Calculated properties

We ran LDA on I replacing Se (ISe) (next to 3 Bi) in a sheet of Bi3SbSe3Te3 (1 in 6) and found that its electron work function is 4.6 eV.
We ran PBE on a neutral missing P atom (VP) in GaIn2PAs2 (space group P3m1, trigonal) (24-atom cell) and found that its theoretical electronic gap between occupied and empty levels is 0.000 eV.